We ran DFT-r2SCAN on In_i migration in TaB2 (space group #191) and found that its transition-state indium magnetic moment is 0 Bohr magnetons, its relaxation volume ΔV_rel at the transition state is 35.2 Å3, its d_min(In-B) at the TS is 2.22 Å and its d_min(In-Ta) at the TS is 2.58 Å.

We ran DFT-r2SCAN on indium replacing aluminum in Ta2AlC (space group #194) and found that its atomic magnetic moment of indium is 0 Bohr magnetons, its defect relaxation volume is 5.1 Å3, its shortest In-Ta interatomic distance is 2.88 Å and its shortest In-Al interatomic distance is 3.11 Å.

We ran DFT-r2SCAN on an added In atom in WSi2 (space group I4/mmm) (having taken the site of one Si, which it pushed off) and found that its atomic magnetic moment of indium is 0 Bohr magnetons, its defect relaxation volume is 27.9 Å3, its shortest In-Si interatomic distance is 2.58 Å and its shortest In-W interatomic distance is 2.69 Å.